NaAgMnTe2 (Cm) / N12-SX / maximum site-projected spin moment 4.269 Bohr magnetons
NbO8Ti2V (P2/m) / HSE06 hybrid DFT / maximum site-projected spin moment 1.814 Bohr magnetons
F6ReSr (R-3m), on the lattice of BaReF6 / TM / maximum site-projected spin moment 2.484 Bohr magnetons
Gd2NbO8Ta (P2) / HSE06 hybrid DFT / maximum site-projected spin moment 6.843 Bohr magnetons / median photon energy of the optical transitions 10.35 eV
C8H28F6N2O4V2 (P-1) / rVV10 / maximum site-projected spin moment 0.750 Bohr magnetons
C2CuK2O6 (Fdd2), at 3 GPa / r²SCAN+D3(BJ) / maximum site-projected spin moment 0.667 Bohr magnetons
α-oxygen (C2/m), +2% uniaxial strain along [010], other dimensions held / HSE06+D3 / maximum site-projected spin moment 0.831 Bohr magnetons
CdCr2O6V (R3), R3 order with 12% unlike pairs / SOGGA11 / maximum site-projected spin moment 2.779 Bohr magnetons